First-principles data

formula & symmetry & functional & directionally averaged hole effective mass (harmonic mean) [m0] & Hill shear modulus [GPa] & isotropic Young's modulus in the Voigt–Reuss–Hill (VRH) scheme [GPa] & ν (Hill average) & polycrystalline longitudinal elastic wave velocity v$_l$ [km/s] & v$_t$ (polycrystal) [km/s] \\
\hline
MgGaAlSe$_2$Te$_2$ & P1, triclinic & PBEsol & 0.836 & 16.64 & 42.41 & 0.275 & 3.455 & 1.926 \\